DFT results

Task: estimate the r²SCAN result for Ag12Ca2Ga5 [R-3m].
Answer: EFG Vzz (Ca) 1.21 ×10²¹ V/m², Ca quadrupolar asymmetry parameter ηQ 0.00, modulus of the calcium nuclear quadrupole coupling e²Qq/h 1.19 MHz and position of the highest-frequency peak in the calcium NQR spectrum 0.255 MHz

Q: What does r²SCAN give for AlLaOY2 [P4/mmm]?
A: The G-modulus is 45.6 GPa, the modulus of elasticity in tension is 115 GPa, the Poisson's ratio ν is 0.26, the D_calc is 5.27 g/cc, the bulk modulus is 80.0 GPa and the universal anisotropic index is 0.30.

Q: What does r²SCAN give for NiPt5V2 [Pbam]?
A: The computed electronic band gap is 0.00 eV.

Task: estimate the r²SCAN result for ZrFe4Si2 [Pnnm].
Answer: cell volume per atom 13.4 Å³ per atom

Q: What does r²SCAN give for Rh6ZnP4 [P-6m2] (remark: metallic, and in good metals electrons carry most of the heat)?
A: The ratio of bulk modulus to shear modulus is 3.31, the longitudinal acoustic velocity is 5.88 km/s, the transverse speed of sound is 2.73 km/s, the average acoustic velocity is 3.07 km/s, the ΘD is 383 K and the κ_min is 1.1 W/(m K).

Q: What does r²SCAN give for Sc6IrTe2 [P-62m]?
A: The net magnetization is 0.09 μB/atom.

Q: What does r²SCAN give for AlBaSn [P6_3/mmc]?
A: The ρλ product along the least favorable axis is 40.3 ×10⁻¹⁶ Ω m².

Q: What does r²SCAN give for Ag2F4Sr [Cmmm]?
A: The average QTAIM atomic volume of Ag is 17.9 Å3, the average QTAIM atomic volume of Sr is 16.0 Å3 and the average QTAIM atomic volume of F is 13.2 Å3.

Task: estimate the r²SCAN result for NO2SiY [Cmcm].
Answer: electron effective mass me* along the a direction 0.48 m₀, electron effective mass along [010] 0.52 m₀ and electron effective mass along [001] 0.59 m₀

Q: What does r²SCAN give for Ru2PtGa4 [I4/mmm]?
A: The plasma frequency ωp is 4.22 eV, the RMS Fermi velocity is 4.80 ×10⁵ m/s, the product of electrical resistivity ρ and carrier mean free path λ is 15.5 ×10⁻¹⁶ Ω m², the ħω_p,min is 4.18 eV, the Drude plasma energy (maximum over directions) is 4.24 eV and the ρλ product along the best axis is 14.7 ×10⁻¹⁶ Ω m².

Q: What does r²SCAN give for Ba2Cs2NpO6 [C2/m]?
A: The E_form is -2.73 eV/atom.

Q: What does r²SCAN give for SrCu6Sb4 [P-6]?
A: The computed electronic band gap is 0.00 eV.